Simulation summary

InGaZnO<sub>4</sub> (amorphous, low density, 5.24 g/cm³), O atom (of a hydroxyl; neighbours Ga at 2.02 Å (which has 5 O), In at 2.06 Å (5 O); H at 0.981 Å; 0.98 Å from the defect) at interstitial H (charge +1; as a hydroxyl; nearest metals Ga at 2.5 Å, Ga at 2.6 Å, Zn at 2.6 Å, In at 2.7 Å and Ga at 2.9 Å), 1 eV line broadening, absolute energy scale set by the measured peak of ZnO by r2SCAN with a full core hole (remark: such values missed their lab check; a learned potential made the glass) -> E<sub>onset</sub> (O K-edge, σ = 0.25 Mb) 532.68 eV, O K-edge XAS centroid (528–548 eV) 539.75 eV, photon energy hν of the single maximum in the O K-edge photoabsorption cross-section 540.0 eV